At the r2SCAN level, a neutral C interstitial in YScB4 [P6/mmm] (24-atom cell) shows a density of states within about 0.4 eV of the Fermi level of 0.263 states/eV per atom.